1. MgRuIrSn (space group F-43m): PBEsol bulk modulus 188 GPa
2. Mo2CSi (space group Pmn21): PBEsol bulk modulus 235 GPa
3. HfNb2Si6 (space group C222): PBEsol bulk modulus 174 GPa
4. CaAuSb (space group P63mc): LDA bulk modulus 74 GPa
5. ordered Ge1.5Sn0.5O3 (space group R-3): r2SCAN (remark: doubtful) bulk modulus 133 GPa
6. Hf2ZrPt3Zn3 (space group Amm2): PET-OMat-S (machine-learned potential) bulk modulus 149 GPa
7. ordered Mg0.4Hg0.6Se0.2Te0.8 (space group R3m): PBEsol bulk modulus 40 GPa
8. ZrCu2SiGe (space group Cmcm): PBEsol (remark: doubtful: it relaxed to a cell whose proportions differ from the given one's by over 8%) bulk modulus 148 GPa
9. Mg3InN (space group Pm-3m): r2SCAN bulk modulus 78 GPa
10. L12 TiIr3 (space group Pm-3m): PBEsol bulk modulus 328 GPa
11. ordered Zn0.5Cd0.5At2 (space group I-4), (1,1) superlattice: PET-MAD-S 1.6 (machine-learned potential) bulk modulus 12 GPa
12. TaNbTiSi6 (space group P2): PET-MAD-S 1.6 (machine-learned potential) bulk modulus 156 GPa
13. ordered ScRhTe0.75S0.25 (space group P-43m): PBEsol bulk modulus 124 GPa
14. Ga5AlN4As2 (space group P3m1): PBEsol bulk modulus 119 GPa
15. Mn3WV8 (space group P-4m2): SevenNet-0 (machine-learned potential) bulk modulus 152 GPa
16. Rb3In2I5 (space group C2/m): PET-MAD-S 1.6 (machine-learned potential) bulk modulus 11 GPa
17. V8Cr3W (space group C2/m): r2SCAN bulk modulus 217 GPa
18. CsBrCl2 (space group R-3m): HISS bulk modulus 10 GPa
19. Co5Al4Si (space group P4/mmm): PBEsol bulk modulus 200 GPa
20. ordered LiAl0.5Ga0.5S1.5Se0.5 (space group P1): PET-OMat-S+D3(BJ) (machine-learned potential) bulk modulus 48 GPa
21. Ba4Cd2BiAsSb2 (space group Pm): PET-MAD-S 1.6 (machine-learned potential) bulk modulus 30 GPa
22. NiAu8 (space group I4/mmm): PBEsol bulk modulus 179 GPa
23. CaRh2GaSi (space group I4mm): PBEsol bulk modulus 117 GPa
24. InGa3Al2P6 (space group Pmm2): PBEsol bulk modulus 82 GPa
25. HfZrSi (space group P63/mmc): PBEsol bulk modulus 138 GPa
26. SrPt3O6 (space group Cmmm): r2SCAN bulk modulus 201 GPa
27. TaMo2Mn (space group Immm): HSE06 bulk modulus 262 GPa
28. Ag2CO3 (space group P21/m), at p = 4 GPa: PET-OMAD-S (machine-learned potential) bulk modulus 99 GPa
29. Ti2NbV2Fe (space group C2/m): PBEsol bulk modulus 177 GPa
30. Mg3GaO (space group Pm-3m): PBEsol bulk modulus 72 GPa
31. Y4MoAl3 (space group I4/mmm): PBEsol bulk modulus 76 GPa
32. CdSn3Se4 (space group P4/mmm): HSE03 bulk modulus 53 GPa